At the MACE-MPA-0 (machine-learned potential) level, ZrHfAl4O10 (Amm2) (remark: doubtful: the cell and its end members may not have kept one structure) shows a mixing energy relative to Al2ZrO5 and Al2HfO5 in the Cmcm structure of -0.140 meV atom⁻¹.